DFT results

- bare NiAl(110), HfCl4 adsorbed on a full inhibitor layer of aniline (bound by aniline → C6H6N* + ½ H2; 4.3 per nm²), less one molecule per cell,, 0.92 nm² cell: optB88-vdW//r²SCAN+rVV10 (remark: not checked against measurements) adsorption energy for molecular (undissociated) adsorption, negative if favourable -0.78 eV
- OH-terminated amorphous Al2O3 (7.2 OH nm⁻²), Mo(CO)6 adsorbed on a full inhibitor layer of hexafluoroacetylacetone (enol) (bound by Hhfac + OH* → C5HO2F6* + H2O; 2.7 per nm²), lateral cell area: 1.11 nm²: rev-vdW-DF2//r²SCAN+rVV10 (remark: not checked against measurements; one patch of a glass that a learned potential made; the slab has a lower form) adsorption energy for molecular (undissociated) adsorption, negative if favourable -0.41 eV
- OH-terminated amorphous SiO2 (4.1 OH nm⁻²), bis(cyclopentadienyl)dimethylhafnium adsorbed on a full inhibitor layer of butylphosphonic acid (bound by BuPO3H2 + OH* → PC4H10O3* + H2O; 3.4 per nm²), less one molecule per cell,, lateral cell area: 1.45 nm²: rev-vdW-DF2//r²SCAN+rVV10 (remark: not checked against measurements; one patch of a glass that a learned potential made; the slab has a lower form) adsorption energy for molecular (undissociated) adsorption, negative if favourable -0.76 eV
- clean Mo(110), Mo(CO)6 adsorbed on a full inhibitor layer of bis(dimethylamino)dimethylsilane (bound by SiMe2(NMe2)2 → SiC6H17N2* + ½ H2; 2.0 per nm²), less one molecule per cell,, lateral cell area: 1.54 nm²: optB88-vdW//r²SCAN+rVV10 (remark: not checked against measurements) adsorption energy for molecular (undissociated) adsorption, negative if favourable -0.75 eV
- clean C54-TiSi2(001) surface, tricarbonyl(trimethylenemethane)ruthenium adsorbed on a full inhibitor layer of butylphosphonic acid (bound by BuPO3H2 → PC4H10O3* + H*; 3.8 per nm²), lateral cell area: 1.57 nm²: rev-vdW-DF2//r²SCAN+rVV10 (remark: not checked against measurements; the slab has a lower form) adsorption energy for molecular (undissociated) adsorption, negative if favourable -0.62 eV
- OH-terminated amorphous Ta2O5 (4.7 OH nm⁻²), tricarbonyl(trimethylenemethane)ruthenium adsorbed on a full inhibitor layer of ethanol (bound by EtOH + OH* → C2H5O* + H2O; 4.7 per nm²), lateral cell area: 1.27 nm²: HSE06-D3(BJ)//r²SCAN+rVV10 (remark: not checked against measurements; one patch of a glass that a learned potential made; the slab has a lower form) adsorption energy for molecular (undissociated) adsorption, negative if favourable -0.55 eV
- OH-terminated amorphous InGaZnO4 (6.9 OH nm⁻²), HfCl4 adsorbed on a full inhibitor layer of aniline (bound by aniline + OH* → C6H6N* + H2O; 4.3 per nm²), lateral cell area: 1.16 nm²: HSE06-D3(BJ)//r²SCAN+rVV10 (remark: not checked against measurements; one patch of a glass that a learned potential made; the slab has a lower form) adsorption energy for molecular (undissociated) adsorption, negative if favourable -0.67 eV
- amorphous MoO3 with an OH density of 4.1 nm⁻², as a model of native Mo oxide, MoO2Cl2 adsorbed on a full inhibitor layer of (dimethylamino)trimethylsilane (bound by SiMe3(NMe2) + H* → SiC3H9* + C2H7N; 2.7 per nm²), lateral cell area: 1.46 nm²: ωB97M-V//r²SCAN+rVV10 (remark: not checked against measurements; a surface atom is drawn up, over an unknown barrier; one patch of a glass that a learned potential made) adsorption energy for molecular (undissociated) adsorption, negative if favourable -0.46 eV
- bare Co(0001), bis(ethylcyclopentadienyl)ruthenium adsorbed on a full inhibitor layer of butanal (bound by butanal → C4H7O* + ½ H2; 6.1 per nm²), less one molecule per cell,, 1.47 nm² cell: optB88-vdW//r²SCAN+rVV10 (remark: not checked against measurements; the reference layer relaxed to a lower form) adsorption energy for molecular (undissociated) adsorption, negative if favourable -0.71 eV
- OH-terminated amorphous HfO2 (6.7 OH nm⁻²), tetrakis(tert-butoxo)hafnium adsorbed on a full inhibitor layer of trimethoxy(propyl)silane (bound by Si(nPr)(OMe)3 + H* → SiC5H13O2* + CH4O; 2.5 per nm²), less one molecule per cell,, lateral cell area: 1.19 nm²: rev-vdW-DF2//r²SCAN+rVV10 (remark: not checked against measurements; crowded by its periodic images; one patch of a glass that a learned potential made) adsorption energy for molecular (undissociated) adsorption, negative if favourable -1.02 eV
- hydroxylated (-111) surface of monoclinic ZrO2, with 4.5 bridging OH groups per nm², H2 adsorbed on a full inhibitor layer of bis(dimethylamino)dimethylsilane (bound by SiMe2(NMe2)2 + H* → SiC4H12N* + C2H7N; 2.3 per nm²), lateral cell area: 1.33 nm²: r²SCAN+rVV10 (remark: this method missed its lab check on layers' densities and losses) adsorption energy for molecular (undissociated) adsorption, negative if favourable -0.13 eV
- a-Si3N4 with 4.3 NH2/nm² and 4.3 NH/nm², RuO4 adsorbed on a full inhibitor layer of 2,2,6,6-tetramethyl-3,5-heptanedione (enol) (bound by Hthd + NH2* → C11H19O2* + NH3; 1.7 per nm²), less one molecule per cell,, lateral cell area: 1.16 nm²: optB88-vdW//r²SCAN+rVV10 (remark: not checked against measurements; one patch of a glass that a learned potential made; the reference layer relaxed to a lower form; the slab has a lower form) adsorption energy for molecular (undissociated) adsorption, negative if favourable -0.89 eV
- clean Ru(0001), dicarbonyl(cyclopentadienyl)cobalt adsorbed on a full inhibitor layer of (dimethylamino)trimethylsilane (bound by SiMe3(NMe2) → SiC5H14N* + ½ H2; 1.9 per nm²), lateral cell area: 1.57 nm²: r²SCAN+rVV10 (remark: not checked against measurements; it binds more strongly between the inhibitors) adsorption energy for molecular (undissociated) adsorption, negative if favourable -0.43 eV
- bare TiN(100) slab, bis(ethylcyclopentadienyl)ruthenium adsorbed on a full inhibitor layer of HCOOH (bound by HCOOH → CHO2* + ½ H2; 5.6 per nm²), less one molecule per cell,, lateral cell area: 1.78 nm²: optB88-vdW//r²SCAN+rVV10 (remark: not checked against measurements) adsorption energy for molecular (undissociated) adsorption, negative if favourable -1.09 eV
- clean Pt(111), MoO2Br2 adsorbed, lateral cell area: 1.07 nm²: r²SCAN+rVV10 (remark: its electronic state is in doubt; the adsorbed molecule has a nearly broken bond) adsorption energy for molecular (undissociated) adsorption, negative if favourable -2.11 eV
- bare Cu(111), HfCl4 adsorbed on a full inhibitor layer of CF3COOH (bound by CF3COOH → C2O2F3* + ½ H2; 6.1 per nm²), less one molecule per cell,, 1.48 nm² cell: optB88-vdW//r²SCAN+rVV10 (remark: not checked against measurements; it binds more strongly between the inhibitors) adsorption energy for molecular (undissociated) adsorption, negative if favourable -0.80 eV